Simulation summary

gaseous CrF; PBE0-D3(BJ); Cr-F distance (centre to ligand) 1.780 Å; intrinsic atomic orbital charge on the central Cr 0.66 e; Bader charge on the central Cr 0.74 e